First-principles data

NaMo$_6$Br$_{13}$ (space group No. 2); r2SCAN+U+rVV10; d$_{NN}$(Mo–Br) 2.58 angstrom; d$_{NN}$(Na–Br) 2.81 angstrom
CoNiPt$_{14}$ (space group No. 38); r²SCAN; d$_{NN}$(Ni–Pt) 2.68 angstrom; d$_{NN}$(Co–Pt) 2.69 angstrom; NN Pt–Pt separation 2.71 angstrom
Ti$_3$Ni$_3$PdAs$_4$ (space group No. 6); r²SCAN; d$_{NN}$(Ni–As) 2.33 angstrom; d$_{NN}$(Pd–As) 2.42 angstrom; d$_{NN}$(Ti–As) 2.48 angstrom
LiCuNpS$_3$ (space group No. 63); r²SCAN; d$_{NN}$(Cu–S) 2.27 angstrom; d$_{NN}$(Np–S) 2.69 angstrom; d$_{NN}$(Li–S) 2.78 angstrom
Fe$_3$Ir$_2$Pd (space group No. 123); r²SCAN; d$_{NN}$(Fe–Ir) 2.57 angstrom; d$_{NN}$(Fe–Pd) 2.68 angstrom
Sc$_4$Ta$_2$Al$_3$C$_3$ (space group No. 15); r²SCAN; d$_{NN}$(Ta–C) 2.12 angstrom; d$_{NN}$(Sc–C) 2.30 angstrom; NN Al–Al separation 2.76 angstrom
Cs5Bi2Te5 (space group C2/m); r2SCAN+rVV10; d$_{NN}$(Bi–Te) 2.90 angstrom; d$_{NN}$(Cs–Te) 3.70 angstrom
CaGa$_2$As$_2$ (space group No. 166); r²SCAN; NN Ga–Ga separation 2.43 angstrom; d$_{NN}$(Ga–As) 2.52 angstrom; d$_{NN}$(Ca–As) 3.00 angstrom
Mn$_2$TiSn (space group No. 225); r²SCAN; d$_{NN}$(Mn–Sn) 2.76 angstrom; d$_{NN}$(Mn–Ti) 2.76 angstrom
TaFeRuAl (space group No. 216); r²SCAN; d$_{NN}$(Fe–Al) 2.61 angstrom; d$_{NN}$(Ta–Fe) 2.61 angstrom; d$_{NN}$(Ta–Ru) 2.61 angstrom
Sc2Co2Al (space group Immm); r²SCAN; NN Co–Co separation 2.25 angstrom; d$_{NN}$(Co–Al) 2.49 angstrom; d$_{NN}$(Sc–Co) 2.66 angstrom
La$_3$RuAg$_2$ (space group No. 71); r²SCAN; d$_{NN}$(La–Ru) 2.79 angstrom; d$_{NN}$(La–Ag) 3.11 angstrom
Ti$_5$Pd$_6$Al (space group No. 65); r²SCAN; d$_{NN}$(Pd–Al) 2.68 angstrom; d$_{NN}$(Ti–Pd) 2.72 angstrom
LaSc$_5$Zn$_6$ (space group No. 71); r²SCAN; d$_{NN}$(Sc–Zn) 2.81 angstrom; d$_{NN}$(La–Zn) 3.10 angstrom
Sr$_2$Au$_4$In$_2$Al (space group No. 139); r²SCAN; d$_{NN}$(Au–Al) 2.54 angstrom; d$_{NN}$(In–Al) 2.85 angstrom; d$_{NN}$(Sr–Au) 3.32 angstrom
C4H7ON (space group P-1); r2SCAN+rVV10; d$_{NN}$(H–N) 1.03 angstrom; d$_{NN}$(C–H) 1.09 angstrom; d$_{NN}$(C–O) 1.24 angstrom
NbV3Pd12 (space group P4/mmm); r²SCAN; d$_{NN}$(V–Pd) 2.67 angstrom; d$_{NN}$(Nb–Pd) 2.75 angstrom; NN Pd–Pd separation 2.75 angstrom
TiMnSb (space group Pnma); r²SCAN; d$_{NN}$(Mn–Sb) 2.66 angstrom; d$_{NN}$(Ti–Sb) 2.86 angstrom
Rb2AgHgF6 (space group Fm-3m); r²SCAN; d$_{NN}$(Ag–F) 2.20 angstrom; d$_{NN}$(Hg–F) 2.25 angstrom; d$_{NN}$(Rb–F) 3.14 angstrom
Co2Sb3 (space group R-3c); r²SCAN; d$_{NN}$(Co–Sb) 2.51 angstrom
WPd$_6$Cu (space group No. 123); r²SCAN; NN Pd–Pd separation 2.71 angstrom; d$_{NN}$(W–Pd) 2.71 angstrom; d$_{NN}$(Pd–Cu) 2.75 angstrom
Ca$_2$Sc$_4$Bi$_3$O$_2$ (space group No. 139); r²SCAN; d$_{NN}$(Sc–O) 2.23 angstrom; d$_{NN}$(Ca–O) 2.49 angstrom; d$_{NN}$(Sc–Bi) 3.02 angstrom; d$_{NN}$(Ca–Bi) 3.17 angstrom
Sc$_2$Fe$_2$CP$_2$ (space group No. 12); r²SCAN; d$_{NN}$(Fe–C) 1.76 angstrom; d$_{NN}$(Fe–P) 2.18 angstrom; d$_{NN}$(Sc–C) 2.41 angstrom
K$_2$Sr$_3$Mn$_2$(P$_2$O$_7$)$_3$ (space group No. 4); r2SCAN+U; d$_{NN}$(P–O) 1.50 angstrom; d$_{NN}$(Mn–O) 2.04 angstrom; d$_{NN}$(Sr–O) 2.45 angstrom; d$_{NN}$(K–O) 2.70 angstrom